1. Q³ α-cristobalite SiO₂(101) surface (4.9 SiOH nm⁻²), band of the symmetric Si-C stretch of CH3 bonded to Si (mixed with the symmetric Si-O stretch of O bonded to two Si; one mode per cell) at the reacting site before the step O-SiMe3* + SiH2(NEt2)2 → O-SiH2(NEt2)* + SiMe3(NEt2) (earlier: SiMe3(NMe2) binds at O-H and loses NMe2 as HNMe2), 1.6 nm² cell: rev-vdW-DF2 (remark: such values missed their lab check in r2SCAN+rVV10; less sure, as it couples to atoms that were held) harmonic frequency ω 579 1/cm